Calculations on orthorhombic Cd₃HgTe₄ in Amm2 with PBEsol yield a mean separation ⟨d⟩ between mercury and its 4 closest neighbors of 2.829 Å. With PBEsol, we obtain for the (0001) surface of TiMo4 in R-3m (13.6 Å film) a mean density of states in a window of roughly ±0.2 eV centred on EF of 0.674 states/eV per atom. With r2SCAN, we obtain for monoclinic Ba₂GeO₂Te₂ (0 1 0) in P2₁/m (film thickness 6.4 Å) an E_vac − E_VBM of 5.21 eV. Calculations on YHI2 in R3m with rVV10 yield a bulk modulus K of 29 GPa. Calculations on a nanosheet of CdCl2-type CdBr₂ (2-layer stack) with PBEsol+D3 yield an electron affinity χ of 4.28 eV. Calculations on trigonal NbWS₃Se in P3m1 with BEEF-vdW yield an enthalpy of formation of -0.87 eV per atom. With r²SCAN+rVV10, we obtain for a V_S⁰ center in gunningite (H₂ZnSO₅) (36-atom host supercell, chemical potentials taken from the elemental phases) an E_form of 13.98 eV. With HISS, we obtain for tetragonal Li₂TlICl₂ in I4̄2m a calculated band gap of 4.20 eV. Calculations on a Sc_In⁰ center in cubic ScIr₂In in Fm3̄m (periodic cell with 32 atoms) with PBEsol (remark: doubtful: the average over energy may be far from the value at the Fermi level itself, and can even change the other way) yield a mean density of states in a window of roughly ±0.4 eV centred on EF of 0.288 states/eV per atom. With HSE06, we obtain for tetragonal La₃V₂N₆ (1 0 1) in I4/mmm (film thickness 11.4 Å) a mean density of states in a window of roughly ±0.2 eV centred on EF of 0.148 states/eV per atom. With r2SCAN, we obtain for a Ru_Pt⁰ center in monoclinic Ru₂PtAg in Cm (periodic cell with 36 atoms) a mean radial displacement of the defect's first coordination shell (positive outward) of -0.028 Å and a maximum host-atom displacement of 0.036 Å. With PBEsol, we obtain for CaVB4 in P6/mmm a volume of 9.5 A^3/atom. Calculations on hexagonal Gd₂O₂S (112̄0) (film thickness 3.8 Å) with HSE06 yield a maximum spin magnetic moment on a single atom of 6.883 μ_B. With HSE06, we obtain for trigonal ZrTaCSn (101̄0) in P3̄m1 (film thickness 11.4 Å) a calculated band gap of 0.00 eV. Calculations on Sb4SiS8 in F-43m with MS2 yield a strong-absorption edge at α = 10 × 10⁴ cm⁻¹ of 2.099 eV, a spectral reflectance at 589 nm of 35.38 %, a 589 nm refractive index of 3.875, an Im(ñ) at 589 nm of 0.472, a 193 nm refractive index of 1.262 and an Im(ñ) at 193 nm of 2.007. With HSE06, we obtain for an Ag_Zn center in triclinic ZnAl₂Se₃Te in P1 (site fraction 1/5) a substitution energy of 1.95 eV.